Relaxed structures from a DFT study of a free-standing (101) film of 3 cation layers cut from tetragonal (P42/nmc) Hf0.5Zr0.5O2; indexed on a 3.6 × 3.6 × 5.2 Å cell, Hf and Zr in alternate planes, with 4 H2O taken up on each face per 45 Å² cell

They can include metastable forms, forms that only their symmetry keeps from distorting, and reference structures, such as a clean host or a free molecule. Many lattices were held, and may come from another functional. Learned potentials proposed many of the starting structures, and made any amorphous part.

A film (16 H, 6 Hf, 32 O and 6 Zr atoms), relaxed in r2SCAN+rVV10:
60
Lattice="7.1594 0 0 3.5797 6.2971 0 0 0 27.4" pbc="T T F"
H 6.518 0.293 6.982
O 6.832 0.294 7.889
H 6.065 0.658 8.463
H 3.668 5.167 8.561
H 0.919 1.481 8.782
O 4.055 4.375 9.036
H 5.015 4.502 9.008
H 4.477 1.912 9.084
O 5.021 1.189 9.421
O 1.446 1.914 9.47
H 3.683 0.056 9.699
H 8.767 3.44 9.907
O 6.551 5.914 10.217
O 8.88 4.206 10.549
O 5.531 3.53 10.925
O 7.02 0.092 10.974
Zr 1.774 1.12 11.309
Hf 3.707 4.369 11.311
Zr 5.543 1.483 11.455
O 3.475 2.203 11.487
Hf 7.144 4.5 11.696
O 7.434 2.411 12.132
O 5.376 5.589 12.416
O 8.344 6.074 12.457
O 3.119 4.155 13.266
O 5.365 2.096 13.646
O 2.002 1.578 13.815
O 7.096 4.361 13.829
Zr 9.003 5.535 14.319
Hf 7.317 2.357 14.358
O 7.158 0.238 14.451
Zr 5.555 5.81 14.462
Hf 3.639 2.586 14.55
O 3.804 0.377 15.106
O 8.961 3.656 15.373
O 4.886 4.112 15.432
O 6.717 2.138 16.344
O 1.78 0.247 16.677
O 3.554 2.395 16.733
O 9.212 5.947 16.736
Hf 3.767 0.412 17.26
Zr 5.455 3.563 17.324
Zr 9.186 3.873 17.376
O 7.173 4.616 17.365
Hf 7.255 0.534 17.689
O 3.805 4.674 17.95
O 5.376 1.636 18.437
O 8.388 2.26 18.56
O 3.228 0.22 19.292
H 5.137 1.628 19.369
H 8.064 2.652 19.38
H 2.518 0.781 19.624
O 5.739 4.142 19.643
O 8.875 4.757 19.597
H 6.188 5.04 19.555
O 0.128 0.107 19.77
H 8.096 5.322 19.763
H 9.667 5.346 19.807
H 4.842 4.43 19.878
H 7.204 0.811 20.418
